Calculated properties

## monoclinic ZrTiWSi6 (P2, monoclinic)
DFT (PBEsol) results
theoretical band gap: 0.00 eV

## tetragonal MgZnS2 (I-42d, tetragonal)
hybrid DFT (HSE06) results
lattice constant a: 5.554 Å
lattice constant c: 11.06 Å
density: 2.996 g/cm³
mean distance to the nearest neighbour: 2.380 Å
shortest distance from S to its first shell of neighbours: 2.359 Å
longest distance from S to its first shell of neighbours: 2.445 Å

## orthorhombic B4AlSb3As2 (Imm2, orthorhombic), +2.25% uniaxial strain along [001], other dimensions held
DFT (r2SCAN) results
remark: without LO-TO splitting
highest zone-center phonon: 595 cm-1

## cubic VMo3 (Fm-3m, cubic)
DFT (r2SCAN) results
density: 9.346 g/cm³
mean distance to the nearest neighbour: 2.694 Å
lattice constant a: 6.221 Å
mean distance from the Mo site to its 8 nearest neighbours: 2.694 Å

## Si3GeC6 (Cm), +0.75% biaxial strain in the (100) plane
hybrid DFT (HSE06) results
lattice constant a: 15.59 Å
lattice constant b: 3.050 Å
lattice constant c: 4.443 Å
density: 3.753 g/cm³
mean distance to the nearest neighbour: 1.737 Å
shortest distance from C to its first shell of neighbours: 1.613 Å

## SrYSi4 (I-4m2)
optB88-vdW results
formation energy: -0.41 eV/atom

## monoclinic Ag3Al2GaO6 (C2/m, monoclinic)
ωB97X results
theoretical band gap: 7.69 eV

## tetragonal Ir2Ni4In2BC (I4/mmm, tetragonal)
HISS results
density of states within about 0.2 eV of the Fermi level: 0.327 states/eV per atom